Compound & Space group & Case & Functional & Remark & Result \\
\hline
layered hexagonal AlN & P63/mmc & (10-10) surface, 8.6 Å film & WC & doubtful: it includes the strain energy of another functional's geometry & surface energy 2.02 J/m² \\
NaBiSO & I41md & - & r2SCAN & - & volume 19.1 Å³ per atom \\